Mn₂As₂O₇ (110) (C2/m, no. 12), 15.7 Å film by HSE06 (remark: not the ground state) → calculated VBM–CBM gap 3.10 eV
monoclinic EuI₂ (001), 7.7 Å film by HSE06 → calculated VBM–CBM gap 3.37 eV
Au2Ag2SnBi (I4mm), (100) surface, 4.1 Å film by r2SCAN → calculated VBM–CBM gap 0.00 eV
ScTiO (P4/nmm), (110) surface, 6.6 Å film by HSE06 → calculated VBM–CBM gap 0.00 eV
NdNi₂P₂ (I4/mmm, no. 139) by HSE06 → calculated VBM–CBM gap 0.00 eV
Cs2NbSeCl5 (I4mm) by LDA → calculated VBM–CBM gap 1.60 eV
SrMgPd₂ (R-3m, no. 166) by r2SCAN+rVV10 → calculated VBM–CBM gap 0.00 eV
VWO₄ (I4₁md, no. 109) by r2SCAN+rVV10 → calculated VBM–CBM gap 0.00 eV
YGaI₄ (C2/m, no. 12), 2D sheet, 2 layers by r2SCAN+rVV10 → calculated VBM–CBM gap 1.51 eV
Pt₂In₃ (10-10) (P-3m1, no. 164), 3.9 Å film by r2SCAN → calculated VBM–CBM gap 0.00 eV
InAlS3 (Cmc21), sheet, 2 layers by HSE06+D3 → calculated VBM–CBM gap 3.29 eV
RuCo2Al3 (P4/mmm), (110) surface, 8.2 Å film by HSE06 → calculated VBM–CBM gap 0.00 eV
CdO (111) (Pm-3n, no. 223), 3.6 Å film by PBEsol → calculated VBM–CBM gap 1.74 eV; vs measured: CdO (Fm-3m): optical gap 2.29 eV (polycrystal, direct, Burstein-shifted, electron concentration 0.9 to 1.6e20 cm-3, photocurrent quantum yield spectra)
RuPtNiAl₃ (110) (P4mm, no. 99), 8.6 Å film by HSE06 → calculated VBM–CBM gap 0.00 eV
Mg₂Y₃Au₃Zn (Amm2, no. 38) by BEEF-vdW → calculated VBM–CBM gap 0.00 eV
ZrAuZn2, (110) film, about 9 Å thick, with Ga for the outermost Zn by PBEsol → calculated VBM–CBM gap 0.00 eV
Hf2NbC3 (P-3m1) by PBEsol → calculated VBM–CBM gap 0.00 eV
Ca₂Ir₂GaAl (001) (C2/c, no. 15), 8.3 Å film by HSE06 → calculated VBM–CBM gap 0.00 eV
MgZn₂Se₃ (100) (I-4m2, no. 119), 6.1 Å film by vdW-DF3-opt1 → calculated VBM–CBM gap 1.92 eV
Ca₈RhAg₂ (100) (C2/m, no. 12), 8.7 Å film by HSE06 → calculated VBM–CBM gap 0.00 eV
Pb3SnS4 (P21/m), (010) surface, 4.1 Å film by LDA → calculated VBM–CBM gap 1.40 eV
CaSO (Imm2, no. 44) by HISS → calculated VBM–CBM gap 3.44 eV
LaFeCN (P4/nmm) by MS1 → calculated VBM–CBM gap 0.00 eV
Ti₄FeRh (P4/mmm, no. 123) by HSE06 → calculated VBM–CBM gap 0.00 eV